Computed values

Task: estimate the r²SCAN result for cesium barium plutonium oxide (Cs$_2$Ba$_2$PuO$_6$) (#12).
Answer: hole mass (along b) 18 m_e, hole mass (at 12° from a) 21 m_e and hole mass (at 12° from the normal to the ab plane) 29 m_e